Calculated properties

| Formula | Case | Functional | Shortest bond from adsorbate N to surface Ru [Å] | Longest N-H bond length within the adsorbate [Å] |
|---|---|---|---|---|
| NH2 adsorbed on Ru(0001) precovered with 5.9 O per nm² | 1.02 nm² cell | rev-vdW-DF2 | 2.12 | 1.03 |